When the vacancy–aluminum complex (V_O–Al_Si) in α-quartz silica (P3₂21, trigonal) (charge 0, spin 1/2, about C1 symmetry, nucleus: O with 2 Si at 1.60 to 1.62 Å, 1.6 Å from the atom with the most spin, the lower in isotropic coupling's size of 2 such) is calculated with r2SCAN on HSE06 geometries (remark: this charge is never the stable one; in a test radical the isotropic part was over 25% off the all-electron value), the ¹⁷O Fermi contact term is -40.6 MHz and the A_dip(¹⁷O) (A∥ = A_iso + 2A_dip) is -12.4 MHz.